Calculated properties

Hg3Sn3S2Te4 (space group P4mm) by LDA -> average DOS within approximately ±0.4 eV of the Fermi level 0.341 states/eV per atom
Ge10SiC (space group Cm) by r²SCAN+SOC -> average DOS within approximately ±0.4 eV of the Fermi level 0.080 states/eV per atom
Si7C5Ge2 (space group R3m), at 4 GPa by r²SCAN -> average DOS within approximately ±0.4 eV of the Fermi level 0.160 states/eV per atom
Hf3Pd4Si4 (space group Immm) by MS-PBEl (remark: doubtful: the average over energy may be far from the value at the Fermi level itself, and can even change the other way) -> average DOS within approximately ±0.4 eV of the Fermi level 0.311 states/eV per atom
CoPd2Ni9 (space group P4/mmm) by BEEF-vdW -> average DOS within approximately ±0.4 eV of the Fermi level 1.401 states/eV per atom, spin polarization ratio near the Fermi energy -69.86 %, maximum spin magnetic moment on a single atom 1.824 Bohr magnetons
BaSrPd2Rh4In8 (space group P2/m) by HISS+SOC -> average DOS within approximately ±0.4 eV of the Fermi level 0.394 states/eV per atom
Pd12AuSn3 (space group P4/mmm), +1% uniaxial strain along [001] by PBEsol -> average DOS within approximately ±0.4 eV of the Fermi level 0.736 states/eV per atom, strain-induced change in total energy 0.399 meV per atom, uniaxial normal stress (compression negative) 0.941 GPa
MnFePtPd (space group Imm2) by LDA -> average DOS within approximately ±0.4 eV of the Fermi level 1.224 states/eV per atom, maximum spin magnetic moment on a single atom 3.332 Bohr magnetons
Ta2WCo9 (space group R3m), +0.5% biaxial strain in the (10-10) plane by PBEsol -> average DOS within approximately ±0.4 eV of the Fermi level 0.984 states/eV per atom, strain-induced change in total energy 0.913 meV per atom, mean in-plane stress (negative in compression) 2.671 GPa
CuMoF6 (space group P63/mmc) by TM -> average DOS within approximately ±0.4 eV of the Fermi level 0.426 states/eV per atom, spin polarization ratio near the Fermi energy 86.31 %, maximum spin magnetic moment on a single atom 0.821 Bohr magnetons
Ti3Co13 (space group P-6m2), at 4 GPa by r²SCAN (remark: doubtful) -> average DOS within approximately ±0.4 eV of the Fermi level 0.739 states/eV per atom, spin polarization ratio near the Fermi energy -71.01 %, maximum spin magnetic moment on a single atom 1.914 Bohr magnetons
Mn3Pt5 (space group P2/m), +1% biaxial strain in the (001) plane by PBEsol -> average DOS within approximately ±0.4 eV of the Fermi level 0.684 states/eV per atom, maximum spin magnetic moment on a single atom 3.648 Bohr magnetons, strain-induced change in total energy 3.224 meV per atom, mean in-plane stress (negative in compression) 3.668 GPa